Calculated properties

As2S3 [P63], temperature: 600, bands: hse06, doping: 21; Boltzmann transport with scattering in proportion to the density of states (r²SCAN's bands fitted to HSE06's, with spin-orbit coupling); Seebeck coefficient α with DOS-proportional scattering at an n-type doping level of 10²¹ cm⁻³ and 600 K: -133 uV/K